{"formula": "C4 Hf3 Ta1", "sg": "Pm-3m, #221", "xc": "r2SCAN+SOC", "density of states within about 0.2 eV of the Fermi level [states/eV per atom]": 0.178}